Simulation summary

## GeSi2 (space group I-4m2), +2% uniaxial strain along [001]
GW (G0W0@PBE) results
calculated band gap: 0.93 eV